When a shorted capacitor of wurtzite Al0.67Sc0.33N (0001) between Pt(111) electrodes (8 cation planes thick, ordered alloy with zigzag chains of the rarer cation, fcc Pt strained to fit the film, abrupt single-domain model, with 2/3 N added for each outermost cation at its top interface, polarized away from the top interface) is calculated with PBEsol with a finer k-mesh on r2SCAN+rVV10 geometries (remark: the same calculation in HSE06 missed its lab check; an electrode reconstructed), the electron Schottky barrier height with polarization pointing away from the interface is 1.97 eV, the electron injection barrier at the electrode to which the polarization points is 1.79 eV, the Schottky barrier for holes ΦBp (P away from the contact) is 0.81 eV and the Φp (P pointing toward the interface) is 0.99 eV.
We ran LDA on r2SCAN+rVV10 geometries on tetragonal (P4mm) BaTiO3(001) sandwiched between RuO2-terminated SrRuO3(001) electrodes under short-circuit conditions (17 cation planes thick, ending in BaO, cubic perovskite SrRuO3 strained to fit the film, abrupt single-domain model, with Pb in place of all the outermost cations at its top interface, polarized away from the top interface) (remark: the same calculation in HSE06 missed its lab check; a band edge is near the Fermi level in r2SCAN+rVV10, so carriers may spill into the film) and found that its electron Schottky barrier height with polarization pointing away from the interface is 0.62 eV, its electron injection barrier at the electrode to which the polarization points is 0.00 eV, its Schottky barrier for holes ΦBp (P away from the contact) is 1.14 eV and its Φp (P pointing toward the interface) is 1.76 eV.